Computed values

formula; space group; case; theory; remark; formation energy [eV]
NaCuS; No. 194; neutral Na antisite on the Cu site (Na_{Cu}), vs. pure elements, 24 atoms/cell; AM05; doubtful: it includes the strain energy of another functional's geometry; -0.20
MgGaSnN3; Cc; neutral Ga-on-Mg antisite, 36-atom cell, from the pure elements; GGA-PBEsol; -; 1.59
ZrCoZnIn; No. 216; neutral In antisite on the Zn site (In_{Zn}), vs. pure elements, 32 atoms/cell; r²SCAN; -; 1.02
Ir2Cu3Al5; No. 12; neutral Ir self-interstitial (Ir_{i}), vs. pure elements, 30 atoms/cell; HSE; doubtful: it includes the strain energy of another functional's geometry; -1.06